r²SCAN predicts that an indium-for-tin substitution (In_{Sn}) in La3SnO3 [C2/m] (substitution level 1/4) (remark: doubtful: the average over energy may be far from the value at the Fermi level itself, and can even change the other way) has a density of states N(E) averaged over approximately E_F ± 0.4 eV of 0.191 states/eV per atom.